DFT results

triclinic Hg₂(S₃)(SO₄) [P-1, No. 2] by r²SCAN+rVV10 -> K_0 35 GPa